* TbRu2B2 [I4/mmm]: HSE06 hybrid DFT lowest zone-center optical phonon frequency (negative if imaginary) 91.47 1/cm
* GaBiS2 [P2/c]: MS-B86bl formation energy from the elements -0.33 eV/atom
* Ge3Si [Pmma]: DFT-LDA calculated energy band gap 0.37 eV
* sphalerite ZnSe: DD-r2SCANH calculated energy band gap 2.83 eV [measured: band gap 2.67 eV (300 K, direct)]
* In3Sn [Pm-3m]: HSE06 hybrid DFT (remark: doubtful) density of states within about 0.2 eV of the Fermi energy 0.353 states/eV per atom
* IrRbS2 [No. 166]: HSE06 hybrid DFT calculated direct band gap 2.490 eV, m_h* (harmonic average over directions) 0.830 m_0
* Pb4SSe2Te [No. 160], +3% biaxial strain in the (11-20) plane: HSE06 hybrid DFT lowest zone-center optical phonon frequency (negative if imaginary) 28.01 1/cm
* In2Cu3 [No. 164], on the lattice of Ag3In2: r2SCAN meta-GGA ρλ along the c-axis 16.54 10⁻¹⁶ Ω m²
* W2AlRh [Pmm2]: DFT (PBEsol) (remark: without LO-TO splitting) highest-frequency Γ mode without LO–TO splitting 339 1/cm
* ZnTiF6 [Fm-3m]: HSE06 hybrid DFT K_0 91 GPa
* TiBiS2 [P-6m2], on the lattice of TiBiSe2: HSE06 hybrid DFT calculated energy band gap 0.00 eV
* NiLaCa [No. 63]: HSE06 hybrid DFT calculated energy band gap 0.00 eV